Calculated properties

Within r2SCAN+rVV10, CH4 adsorbed on bare Si(100), with buckled dimers (p(2×2)) (coverage 0.85 per nm², intact) is found to have a nearest nonbonded approach of adsorbate C to surface Si of 3.27 Å and a largest adsorption-induced change in C-H bond length of 0.003 Å. CF3 on α-cristobalite SiO2(101) with 4.9 single silanols per nm² (intact molecule, surface coverage 0.61 nm^-2) was studied in r2SCAN+rVV10 (remark: at best metastable, as a reacted form is lower in r2SCAN+rVV10), where its nearest nonbonded approach of adsorbate C to surface Si equals 3.52 Å and its largest adsorption-induced change in C-F bond length equals 0.008 Å.